DFT results

Formula & Case & Method & Remark & Hf 4f7/2 relative binding energy (substrate line set to zero) [eV] \\
\hline
fluorinated (-111) face of monoclinic-phase HfO$_2$ carrying 18.3 fluorine atoms per square nanometer & surface Hf atom (bonded to 3 O and 4 F, and to F of the adsorbate; 2.1 Å below the adsorbate-free surface's top heavy atom) beside intact adsorbed ClF3, coverage 0.76 per nm² & HSE06 ΔSCF on r²SCAN+rVV10 geometries & its lab check passed, but had no case like this; the surface is metastable, as it has a lower form; partly dissociated, with a bond stretched by over 18%; a bond of the surface opens; less sure for a transition metal in a compound & 1.04 \\